Calculated properties

| compound | system | theory | remark | (0/+2) thermodynamic transition level below the conduction band edge [eV] | (0/+2) thermodynamic transition level above the valence band edge [eV] |
|---|---|---|---|---|---|
| self-trapped holes (a peroxide at charge +2) in amorphous Ga-Zn oxide (Ga:Zn = 1:1) | mean over sites at the top of the valence band | r2SCAN | a learned potential made the glass; not checked against measurements, and a related check on crystals missed | 1.95 | -0.24 |